Calculations on the reaction O-H* + HfCp(OMe)3 → O-Hf(C5H5)(OMe)2* + MeOH (HfCp(OMe)3 = (cyclopentadienyl)trimethoxohafnium) at a full inhibitor layer of acetic acid (bound by AcOH + OH* → C2H3O2* + H2O; 6.7 per nm²), less one molecule per cell, on amorphous HfO₂ with 6.7 OH per 100 Å² of surface (supercell area of 1.19 nm²) with ωB97M-V//r2SCAN+rVV10 (remark: not checked against measurements; a spectator ligand has slipped on or left its metal; one patch of a glass that a learned potential made; other bonds change too) yield a reaction energy (from the separated reactants to the adsorbed products) of -1.02 eV.

With rev-vdW-DF2//r2SCAN+rVV10, we obtain for the reaction Ru(tmm)(CO)3 → Ru(CO)3* + tmm* (Ru(tmm)(CO)3 = tricarbonyl(trimethylenemethane)ruthenium) on bare Cu(110) surface (supercell area of 1.08 nm²) (remark: r2SCAN+rVV10 missed its lab check on barriers; a higher saddle may lie on the way; crowded by its periodic images) a transition-state energy (relative to the separated reactants) of -1.75 eV.

Calculations on the reaction RuO4 → RuO3* + O* at a full inhibitor layer of butyltrihydroxysilane (bound by Si(nBu)(OH)3 → SiC4H11O3* + ½ H2; 5.1 per nm²) on bare Ru(0001) surface (cell footprint 1.57 nm², gas pressure set to 10 Pa) with transition-state theory on optB88-vdW//r2SCAN+rVV10 (remark: not checked against measurements; from a constrained structure, not a true saddle; other bonds change too; with estimated vibrations) yield a log10 of the reverse rate constant in s⁻¹ (250 °C) of 1.1.

Calculations on (tert-butylimido)tris(dimethylamido)tantalum adsorbed on a full inhibitor layer of (dimethylamino)trimethylsilane (bound by SiMe3(NMe2) + H* → SiC3H9* + C2H7N; 2.8 per nm²), less one molecule per cell, on amorphous SiO₂ with 4.1 OH per 100 Å² of surface (cell footprint 1.45 nm², gas pressure set to 10 Pa) with transition-state theory on ωB97M-V//r2SCAN+rVV10 (remark: not checked against measurements; one patch of a glass that a learned potential made; the slab has a lower form; with estimated vibrations) yield a log10 of the equilibrium fractional coverage by the intact molecule, ignoring reactions (250 °C) of -8.4.

Calculations on the reaction Mo(cht)(CO)3 → Mo(cht)(CO)2* + CO* (and then CO leaves to the gas; Mo(cht)(CO)3 = tricarbonyl(cycloheptatriene)molybdenum) at a full inhibitor layer of ethanol (bound by EtOH → C2H5O* + ½ H2; 6.7 per nm²) on bare TiN(100) slab (supercell area of 1.78 nm²) with r2SCAN+rVV10 (remark: not checked against measurements) yield a reaction energy (from the separated reactants to the adsorbed products) of 1.21 eV and a reaction energy (from the separated reactants to the separated products) of 1.52 eV.

Calculations on dicarbonyl(methylcyclopentadienyl)(nitrosyl)molybdenum adsorbed on a full inhibitor layer of butanethiol (bound by BuSH → C4H9S* + ½ H2; 6.1 per nm²), less one molecule per cell, on bare W(110) surface (supercell area of 1.48 nm²) with transition-state theory on r2SCAN+rVV10 (remark: not checked against measurements; it binds more strongly between the inhibitors; the reference layer relaxed to a lower form; with estimated vibrations) yield a Arrhenius activation energy of molecular desorption (250 °C) of 0.54 eV, a log10 of the prefactor of molecular desorption in s⁻¹ (250 °C) of 17.9, a log10 of the rate constant of molecular desorption in s⁻¹ (150 °C) of 11.5 and a log10 of the rate constant of molecular desorption in s⁻¹ (250 °C) of 12.7.